First-principles data

ThSe₂ (thorium(IV) selenide) (Pnma, orthorhombic) was studied in r2SCAN and r2SCAN+rVV10, where its clamped-ion dielectric permittivity ε(∞) equals 9.88, its ionic dielectric constant equals 16.8, its RI equals 3.14, its Δn equals 0.023, its R (below Eg) equals 0.268 and its optical polarizability equals 13.6 Å³ per formula unit.
Within r2SCAN + SOC, hole carriers in ordered ZrSe₀.₅S₁.₅ (Pmn2₁, orthorhombic) (remark: The undoped crystal's own electrons and holes change the coefficient by 10 μV/K or more up to 10¹⁸ per cm³ at 900 K, and the second set's often at heavier doping and lower temperature too. Those values hang on the gap, and on giving electrons and holes the same relaxation time. r2SCAN usually makes a gap too narrow. HSE06 gives these bands a gap of 1.45 eV) is found to have a S at carrier concentration 1e+18 cm⁻³ and T = 900 K of 484 uV/K, a S at carrier concentration 1e+19 cm⁻³ and T = 900 K of 497 uV/K, a S at carrier concentration 1e+20 cm⁻³ and T = 900 K of 305 uV/K and a S at carrier concentration 1e+21 cm⁻³ and T = 900 K of 126 uV/K.
Within r²SCAN, B1 sodium fluoride is found to have an rms vibrational amplitude of sodium along a single axis at T = 298 K of 0.102 angstrom and an rms vibrational amplitude of fluorine along a single axis at T = 298 K of 0.102 angstrom.
Hole carriers in AgCd₂GaTe₄ (I4̄2m, tetragonal) was studied in r2SCAN + SOC (remark: The undoped crystal's own electrons and holes change the coefficient by 10 μV/K or more up to 10¹⁸ per cm³ at 900 K, and the second set's often at heavier doping and lower temperature too. Those values hang on the gap, and on giving electrons and holes the same relaxation time. r2SCAN usually makes a gap too narrow. HSE06 gives these bands a gap of 1.18 eV), where its maximum PF/τ at 300 K equals 5.6 ×10¹⁰ W/(m K² s), its maximum PF/τ at 600 K equals 17 ×10¹⁰ W/(m K² s) and its maximum PF/τ at 900 K equals 30 ×10¹⁰ W/(m K² s).
Within r2SCAN+rVV10, Rb₂Ge₂S₅ (C2/c, monoclinic) (evaluated at temperature T = 300 K) is found to have an upper cut-off frequency enclosing 50% of the integrated spectral thermal conductivity κ(ω) of 21 cm^-1 and an upper cut-off frequency enclosing 90% of the integrated spectral thermal conductivity κ(ω) of 69 cm^-1.
Electrons in ScGaO3 (R-3) was studied in HSE06 + SOC, where its S at carrier concentration 1e+18 cm⁻³ and T = 900 K equals -853 uV/K, its S at carrier concentration 1e+19 cm⁻³ and T = 900 K equals -655 uV/K, its S at carrier concentration 1e+20 cm⁻³ and T = 900 K equals -457 uV/K and its S at carrier concentration 1e+21 cm⁻³ and T = 900 K equals -258 uV/K.
Within r²SCAN, Sr₂ScIrO₆ (C2/m, monoclinic) (remark: has imaginary modes; may be too low, without LO-TO splitting) is found to have a maximum phonon wavenumber of 805 cm^-1.
Within r²SCAN, alpha-Hf2O(PO4)2 (C2/m) is found to have a clamped-ion dielectric permittivity ε(∞) of 3.12, an ionic dielectric constant of 5.81, a RI of 1.77, a Δn of 0.030, a R (below Eg) of 0.077 and an optical polarizability of 16.8 Å³ per formula unit.
TaRuAs (F4̄3m, cubic) (evaluated at temperature T = 600 K) was studied in r²SCAN, where its frequency at which the normalised accumulated lattice thermal conductivity for 100 nm crystallites reaches 50% equals 100 cm^-1 and its frequency at which the normalised accumulated lattice thermal conductivity for 100 nm crystallites reaches 90% equals 183 cm^-1.
Conduction electrons in NdSb (neodymium monoantimonide) (Fm3̄m, cubic) was studied in r2SCAN + SOC (remark: The undoped crystal's own electrons and holes change the coefficient by 10 μV/K or more up to 10²⁰ per cm³ at 300 K, up to 10²¹ at 600 K and up to 10²¹ at 900 K, and the second set's often at heavier doping and lower temperature too. Those values hang on the overlap, and on giving electrons and holes the same relaxation time. r2SCAN can close a real gap. In the DFT code and without spin-orbit coupling, HSE06 gives these bands no gap), where its maximum PF/τ at 300 K equals 1.7 ×10¹⁰ W/(m K² s), its maximum PF/τ at 600 K equals 6.5 ×10¹⁰ W/(m K² s) and its maximum PF/τ at 900 K equals 14 ×10¹⁰ W/(m K² s).
Within r2SCAN+rVV10, Sr₃Ca₃As₄P₂ (P6̄2m, hexagonal) is found to have an rms displacement of Sr along c at 298 K of 0.092 angstrom, a 298 K rms displacement ⟨u_⊥c²⟩^(1/2) of strontium atoms of 0.093 angstrom, an rms displacement of Ca along c at 298 K of 0.099 angstrom, a 298 K rms displacement ⟨u_⊥c²⟩^(1/2) of calcium atoms of 0.096 angstrom, an rms displacement of As along c at 298 K of 0.089 angstrom and a 298 K rms displacement ⟨u_⊥c²⟩^(1/2) of arsenic atoms of 0.099 angstrom.
sinhalite (MgAlBO₄) was studied in r²SCAN, where its static dielectric constant equals 7.9.
Within r²SCAN, La2ReO5 (I4/m) is found to have a static dielectric constant of 20.2.
Conduction electrons in SrB₂O₄ (strontium metaborate) (P2₁/c, monoclinic) was studied in r2SCAN + SOC, where its S at carrier concentration 1e+18 cm⁻³ and T = 600 K equals -666 uV/K, its S at carrier concentration 1e+19 cm⁻³ and T = 600 K equals -469 uV/K, its S at carrier concentration 1e+20 cm⁻³ and T = 600 K equals -280 uV/K and its S at carrier concentration 1e+21 cm⁻³ and T = 600 K equals -119 uV/K.
Within r2SCAN+rVV10, Ho₂Se₃ (holmium sesquiselenide) (Fddd, orthorhombic) is found to have an rms displacement u_rms of Ho along [100] at T = 298 K of 0.094 angstrom, a square root of the b-axis mean-square displacement of Ho at 298 K of 0.090 angstrom, an rms displacement of Ho along c at 298 K of 0.089 angstrom, an rms displacement u_rms of Se along [100] at T = 298 K of 0.094 angstrom, a square root of the b-axis mean-square displacement of Se at 298 K of 0.091 angstrom and an rms displacement of Se along c at 298 K of 0.093 angstrom.
BaCaAl4O8 (Imm2) (at 600 K) was studied in r²SCAN, where its frequency at which the normalised accumulated lattice thermal conductivity for 100 nm crystallites reaches 50% equals 125 cm^-1 and its frequency at which the normalised accumulated lattice thermal conductivity for 100 nm crystallites reaches 90% equals 629 cm^-1.
NbOI₂ (niobium oxydiiodide) (C2, monoclinic) was studied in r2SCAN+rVV10 and r2SCAN, where its elastic constant C46 equals -2.4 GPa.
Zn2Sn2Sb3As (C2) was studied in r2SCAN + SOC (remark: The undoped crystal's own electrons and holes change the coefficient by 10 μV/K or more up to 10¹⁸ per cm³ at 300 K, up to 10¹⁹ at 600 K and up to 10²⁰ at 900 K, and the second set's often at heavier doping and lower temperature too. Those values, of which some even have their sign reversed, hang on the gap, and on giving electrons and holes the same relaxation time. r2SCAN usually makes a gap too narrow. HSE06 gives these bands a gap of 0.35 eV), where its σ/τ at zero doping and T = 300 K equals 0.20 ×10¹⁸ per Ω m s, its σ/τ at zero doping and T = 600 K equals 1.1 ×10¹⁸ per Ω m s and its σ/τ at zero doping and T = 900 K equals 2.8 ×10¹⁸ per Ω m s.
CuAlZrS4 (Imma) (at 300 K) was studied in r²SCAN, where its grain-interior phonon thermal conductivity parallel to a at 100 nm grain size equals 2.1 W/m·K, its κL ∥ b (within one 100 nm grain) equals 2.1 W/m·K and its κL ∥ c (within one 100 nm grain) equals 1.5 W/m·K.
Within r2SCAN + SOC, conduction electrons in rhombohedral yttrium oxide fluoride is found to have a S at carrier concentration 1e+18 cm⁻³ and T = 900 K of -757 uV/K, a S at carrier concentration 1e+19 cm⁻³ and T = 900 K of -559 uV/K, a S at carrier concentration 1e+20 cm⁻³ and T = 900 K of -360 uV/K and a S at carrier concentration 1e+21 cm⁻³ and T = 900 K of -163 uV/K.
LaIrAs (I4₁md, tetragonal) was studied in PBEsol + SOC, where its electrical resistivity at 300 K equals 130.0 uOhm cm.
Cu₂FeCrO₄ (P3̄m1, trigonal) was studied in HSE, where its clamped-ion dielectric permittivity ε(∞) equals 5.92, its RI equals 2.43, its Δn equals 0.231, its R (below Eg) equals 0.174 and its optical polarizability equals 13.3 Å³ per formula unit.
LaAs2P (Pm) was studied in r²SCAN (remark: without LO-TO splitting), where its maximum zone-center phonon frequency (no LO-TO splitting) equals 358 cm^-1.
AlMoO₃ (P2₁/m, monoclinic) was studied in r2SCAN+U, where its pressure coefficient dω/dp of the highest optical phonon equals 5.5 cm-1/GPa, its Grüneisen constant of the highest-frequency vibration equals 0.76, its lowest mode gamma of vibrations at 50 cm-1 or higher equals -0.21 and its K0 equals 115 GPa.
Ga₂TiO₅ (C2/c, monoclinic) was studied in r²SCAN, where its wavenumber of the highest-lying longitudinal polar phonon equals 821 cm^-1.
SrPb₂O₂Se (P2₁/m, monoclinic) was studied in r²SCAN, where its rms vibrational amplitude of strontium along a single axis at T = 298 K equals 0.112 angstrom, its rms vibrational amplitude of lead along a single axis at T = 298 K equals 0.115 angstrom, its rms vibrational amplitude of oxygen along a single axis at T = 298 K equals 0.114 angstrom and its rms vibrational amplitude of selenium along a single axis at T = 298 K equals 0.152 angstrom.
TlErP₂Se₆ (P2₁, monoclinic) was studied in r2SCAN+rVV10 and r2SCAN, where its maximum squared thickness-shear coupling factor equals 0.5 %, its highest e31,f under substrate clamping equals 0.12 C/m² and its maximum harvesting FOM (e31,f)²/(ε_0ε_r) equals 0.13 GPa.
Within r²SCAN, the O 1s core level of Sr₂Cu₂O₅ (Pbam, orthorhombic) (reference: IrO2, in space group 136) is found to have an electron binding energy with the Fermi level taken as zero of 527.33 eV, a core-level binding energy shift of -2.67 eV, an initial-state component of the XPS chemical shift of -2.75 eV and a final-state contribution to the core-level shift of 0.08 eV.
AgB4O6F (C2) was studied in r2SCAN+rVV10, where its dNN(B–O) equals 1.35 angstrom, its dNN(B–F) equals 1.41 angstrom and its dNN(Ag–O) equals 2.45 angstrom.
SbSeI (Pnma) was studied in r2SCAN + SOC (remark: The undoped crystal's own electrons and holes change the coefficient by 10 μV/K or more up to 10¹⁸ per cm³ at 900 K, and the second set's often at heavier doping and lower temperature too. Those values hang on the gap, and on giving electrons and holes the same relaxation time. r2SCAN usually makes a gap too narrow. HSE06 gives these bands a gap of 1.81 eV), where its σ/τ at zero doping and T = 900 K equals 0.0021 ×10¹⁸ per Ω m s.
Within r²SCAN, ThGeO₄ (thorium orthogermanate) (I4₁/amd, tetragonal) is found to have a computed lowest direct bandgap of 4.87 eV and a computed SOC-corrected band gap of 4.64 eV.
NiPt₂Se₆ (C2/m, monoclinic) (evaluated at temperature T = 600 K) was studied in r2SCAN+rVV10, where its frequency at which the normalised accumulated lattice thermal conductivity for 100 nm crystallites reaches 50% equals 64 cm^-1 and its frequency at which the normalised accumulated lattice thermal conductivity for 100 nm crystallites reaches 90% equals 110 cm^-1.